Computed values

4H-silicon carbide, Fe_Si, 4H polytype, hexagonal silicon site, q = +2, 2 unpaired spins, without phonon-carrier scattering, defect density 1e20 cm⁻³, orientation-averaged
functional: HSE06 (partly with r2SCAN force constants) + T-matrix and Boltzmann transport
remark: the same calculation in r2SCAN missed its lab check on dopants that give free carriers; the defect's scattering is probably a little low; leaves out scattering by the defect's spin or reorientation; from a small supercell, whose images affect the defect strongly
κ_lat at 300 K with the defect modeled as a pure force-constant perturbation: 298 W/(m·K)

single Br atom on free-standing 1H-WSe2 (monolayer), two Se vacancies, one per face, at the shortest possible distance, landing-site geometry
functional: RPBE-D3(0) on r2SCAN+rVV10 geometries
total magnetic moment: 1 μB

amorphous In-Zn-O with In:Zn = 5:1, In atom (bonded to 5 O; 3.52 Å from the defect) at interstitial H (charge +1; as a hydroxyl; nearest metals Zn at 2.4 Å, In at 2.6 Å, Zn at 2.7 Å, In at 2.7 Å and In at 2.8 Å)
functional: LAK on r2SCAN geometries
remark: such values missed their lab check, which had only other elements; a learned potential made the glass
C_Q (e²qQ/h) of ¹¹⁵In: -173 MHz

the reaction CH3F* → CH3* + F* on Hf/N-terminated HfN(100)
functional: RPBE//rev-vdW-DF2
remark: a structure isn't fully relaxed
E_a from the adsorbed reactant: 0.30 eV
saddle-point energy with respect to the gaseous reactant: 0.29 eV

β-Si3N4(0001) slab whose surface carries 6.0 F atoms and 6.0 NH species per nm², reaction Si* + F* + Htfac(g) → Si(tfac)* + HF(g) (tfac = trifluoroacetylacetonate) at a top Si atom (originally bonded to 3 N and 1 F), simulation cell with a 1.50 nm² cross-section parallel to the surface
functional: RPBE//r2SCAN+rVV10
remark: not checked against measurements
reaction energy of ligand uptake: 1.42 eV

amorphous In-Ga-Zn-O (In:Ga:Zn = 2:2:1), O atom (of a hydroxyl; neighbours In at 2.32 Å (which has 6 O), In at 2.34 Å (5 O), In at 2.35 Å (6 O); H at 0.989 Å; 0.99 Å from the defect) at interstitial H (charge +1; as a hydroxyl; nearest metals In at 2.7 Å, Zn at 2.9 Å, In at 3.0 Å, Zn at 3.0 Å and In at 3.0 Å), broadening width 1 eV, energies corrected to reproduce the experimental peak in ZnO
functional: r2SCAN with half a core hole
remark: such values missed their lab check; a learned potential made the glass; includes a lasting rearrangement of the glass
O K-edge XANES onset energy at σ = 0.25 Mb: 532.54 eV
O K-edge absorption centroid position in the 528–548 eV window: 539.86 eV
E_peak (O K-edge XAS, peak 1 of 3): 533.6 eV
position of the 2nd of 3 oxygen K-edge absorption peaks: 538.3 eV
E_peak (O K-edge absorption, peak 3 of 3): 545.8 eV

N2H4* dissociation to NH2NH* and H* on the Rh(211) surface with 1.7 preadsorbed EtCp ligands per nm², 1.78 nm² of surface per periodic cell
functional: harmonic transition-state theory on RPBE//rev-vdW-DF2
log10(k_1/s⁻¹), forward step, T = 200 °C: 6.6
log10(k_1/s⁻¹), forward step, T = 300 °C: 7.7
log10(k_1/s⁻¹), forward step, T = 400 °C: 8.6
log10 of the reverse reaction rate per site in s⁻¹ at unit coverages and 300 °C: 3.0

cleavage of the Hf-N bond by aqueous F⁻ in the HfF3-NH2 cluster model of an oxidized Hf nitride surface, with 3 extra explicit water molecules and 1 M etchant, route where the new group first attaches to the metal
functional: ωB97M-V/SMD//B3LYP-D4
remark: this method missed its lab check; includes the metal's uptake of water; the metal may hold too few waters
ΔG of the reactant complex vs. separated reactants (25 °C): -149.5 kJ mol⁻¹
Gibbs free energy of the first transition state (Hf-F bond formation) relative to the separated reactants at 25 °C: -115.7 kJ mol⁻¹
free energy at 25 °C of the intermediate with the bond unbroken and a new non-aqua ligand on the metal centre, relative to the isolated reactants: -187.4 kJ mol⁻¹
ΔG of TS2 vs. separated reactants (Hf–N cleavage, 25 °C): -138.5 kJ mol⁻¹
ΔG of the product complex vs. separated reactants (25 °C): -181.2 kJ mol⁻¹

gaseous AsMe2(NiPr2), name: (diisopropylamino)dimethylarsine
functional: G0W0@ωB97X-D3(BJ)//ωB97X-D3(BJ)
ionization energy of occupied level 1, counted from the highest, degenerate levels grouped: 7.8 eV
ionization energy of occupied level 2, counted from the highest, degenerate levels grouped: 8.6 eV
ionization energy of occupied level 3, counted from the highest, degenerate levels grouped: 11.0 eV
ionization energy of occupied level 4, counted from the highest, degenerate levels grouped: 11.2 eV
ionization energy of occupied level 5, counted from the highest, degenerate levels grouped: 11.9 eV
ionization energy of occupied level 6, counted from the highest, degenerate levels grouped: 12.7 eV

Zr at the coincidence interface of Ru(0001) with bcc Ta(110), areal solute density 1/0.76 nm⁻², commensurate 6:5 surface cells, θ = 19.5°, ε(Ta) = 0.2%, -1.8%
functional: RPBE
remark: the same calculation in r2SCAN missed its lab check; an idealized interface, with no sites tried inside the Ta; the conductor would break within itself first
Rice-Wang strengthening energy per solute atom (positive = strengthening, negative = embrittling), solute remaining on the Ta surface: 1.03 eV

bare m-HfO2(001) surface, F atom (bonded to C) of intact adsorbed CHF3, at a coverage of 0.95/nm²
functional: r2SCAN ΔSCF on r2SCAN+rVV10 geometries
remark: its lab check passed, but had no case like this; the surface is metastable, as it has a lower form; a bond of the surface opens
F 1s binding energy (referenced to the vacuum level of the adsorbate-free surface, calibrated to one measured line): 695.19 eV

corundum (alumina), Y_Al-Ca_Al pair, charge state 0, total spin 1/2, approximate point group C1
functional: HSE06
integrated spin density summed over all Al sites: -0.02 electrons
integrated spin density summed over all Ca sites: 0.00 electrons
integrated spin density summed over all O sites: 1.01 electrons
integrated spin density summed over all Y sites: 0.01 electrons

the gas-phase protolysis Ru(acac)3 + HCl → Ru(acac)2Cl + Hacac, Hacac: acetylacetone (enol), acac: acetylacetonate
functional: ωB97M-V//ωB97X-D3(BJ)
remark: this method missed its lab check on activation energies; the saddle lies below the separated products
H(TS) − H(separated reactants) at 298 K on the doublet (S = 1/2) surface: 73.3 kJ mol⁻¹

rutile titanium dioxide, V_O-Ga_Ti pair, charge 0, spin 1/2, about C1 symmetry, nucleus: Ti with 6 O at 2.00 to 2.02 Å, with the most spin
functional: r2SCAN on HSE06 geometries
remark: hardly checked against measurements for such a metal; the defect's images may have set the spin's place; much of the isotropic part may be the PAW potential's error; the orbital term is left out, and may be large; in a test radical the isotropic part was over 25% off the all-electron value
isotropic hyperfine parameter a for ⁴⁷Ti: 8.38 MHz

substitutional Cl on the O site in amorphous Ga-Zn-O (Ga:Zn = 2:1), per-site values, averaged
functional: HSE06
remark: a learned potential made the glass; not checked against measurements; some of its traps are shallow in r2SCAN, and may ionise in a larger cell
(−/+) thermodynamic transition level below the conduction band edge: -0.13 eV

ruthenium dioxide in P4_2/mnm, tetragonal, rutile-type structure, shear on (001) along [010], other stresses relaxed
functional: r2SCAN
Ru-O bond length (most elongated bond of this type) under a shear strain of 17.5%: 2.039 Å
Ru-O bond length (most elongated bond of this type) under a shear strain of 21%: 2.050 Å
Ru-O bond length (most elongated bond of this type) under a shear strain of 24.5%: 2.060 Å
Ru-O bond length (most elongated bond of this type) under a shear strain of 28%: 2.071 Å
Ru-O bond length (most elongated bond of this type) under a shear strain of 31.5%: 2.084 Å
Ru-O bond length (most elongated bond of this type) under a shear strain of 33.7%: 2.086 Å

La/Ta co-doped tetragonal ZrO2 (P42/nmc) with 6.25% La and 6.25% Ta on the cation sites, 0% biaxial strain relative to the polar phase's (001) plane, lowest-energy orientation for this phase, one Zr28La2Ta2O64 SQS cell
functional: LDA
remark: the same calculation in r2SCAN+rVV10 missed its lab check
relative energy with respect to the ferroelectric Pca2_1 film: 4.9 meV per formula unit

interstitial O near the interface of amorphous HfO2 on amorphous SiO2, 5.0 Å into the amorphous SiO2 from interface 1, bonded to 1 O + 1 Si at charge 0, bonded to 2 Si at charge -2
functional: HSE06
remark: one site in one model; this method missed its lab check
isotropic part of the 17O hyperfine tensor at the atom with the largest spin, charge state -1: -43.3 MHz

amorphous Ga-Zn oxide (Ga:Zn = 1:2), O atom (bonded to 4 Zn; 2.72 Å from the defect) at an O vacancy holding one H (charge +1; as H on metal; the missing O was bonded to 4 Zn; nearest metals Zn at 1.7 Å, Zn at 1.9 Å, Zn at 2.1 Å, Zn at 2.4 Å and Zn at 3.4 Å)
functional: r2SCAN
remark: not checked against measurements; a learned potential made the glass; without the cell's charged background, about 0.2 eV higher per unit of positive charge; with the core hole its sign may differ
initial-state O 1s core-level binding energy shift relative to the O average in the defect-free film: 0.52 eV
O 1s binding energy shift without final-state effects, relative to the same atom in the absence of the defect: 0.27 eV

polar orthorhombic (Pca21) ZrO2 with Be on 3.12% of the cation sites and compensating vacancies on 1.56% of the O sites, clamped to the polar phase's (001) plane at +2% biaxial strain, in its own lowest orientation, one quasi-random Zr31BeO63 cell
functional: r2SCAN+rVV10
effective coordination number of Be: 3.0
mean Be bond length: 1.576 Å
effective coordination number of Zr: 6.4
mean Zr bond length: 2.148 Å
effective coordination number of O: 3.2
mean O bond length: 2.123 Å

amorphous In-Ga-Zn-O (In:Ga:Zn = 10:1:1), In atom (bonded to 6 O; 2.37 Å from the defect) at interstitial H (charge -1; as a hydroxyl; nearest metals In at 2.4 Å, In at 2.5 Å, In at 2.7 Å, In at 2.9 Å and Ga at 3.2 Å)
functional: HSE06 on r2SCAN geometries
remark: such values missed their lab check, which had only other elements; a learned potential made the glass; it may ionize in a larger cell; metals trap two of the electrons, and in HSE06 such forms are almost never as stable as charge +1; includes a lasting rearrangement of the glass
C_Q (e²qQ/h) of ¹¹⁵In: -122 MHz

reaction HfCpCl* → HfCl* + (Cp)* on Si-terminated HfSi(210) (axes b < c < a)
functional: harmonic transition-state theory on rev-vdW-DF2
remark: this method missed its lab check on barriers; a much lower path may exist
log10(k_1/s⁻¹), forward step, T = 200 °C: -8.0
log10(k_1/s⁻¹), forward step, T = 300 °C: -4.2
log10(k_1/s⁻¹), forward step, T = 400 °C: -1.5
log10 of the reverse reaction rate per site in s⁻¹ at unit coverages and 300 °C: 8.6

α-cristobalite SiO2(101) slab with 4.9 single Si–OH groups per square nanometer of surface, reaction O-SiH2(NEt2)* + O → O-SiH2(NEtCHMe)* + OH (hydrogen abstraction by a radical; following O-H* + SiH2(NEt2)2 → O-SiH2(NEt2)* + HNEt2; the grafted Si is bonded to one O of the surface), calculated in a cell of 1.63 square nanometers
functional: HSE06-D3(BJ)//r2SCAN+rVV10
computed E_LUMO − E_HOMO of the thin slab before the step (surface states counted): 6.03 eV
position of the slab's highest filled level on the vacuum scale prior to the reaction step: -6.90 eV
E_LUMO − E_vac of the slab before reaction: -0.88 eV
computed final-state band gap E_g of the thin slab (with surface states, without any gas-phase product): 2.73 eV
highest occupied orbital energy E_HOMO of the reacted slab (vacuum level at zero, any gaseous product desorbed): -4.34 eV
post-reaction slab LUMO (vs. vacuum, any volatile product removed): -1.61 eV

decomposition of chemisorbed or physisorbed CH3C(O)CC(CH3)O to surface-bound CH3CCC(CH3)O and O on Co/Si-terminated CoSi2(110)
functional: RPBE//rev-vdW-DF2
remark: the surface itself rearranges
E_a from the adsorbed reactant: 0.47 eV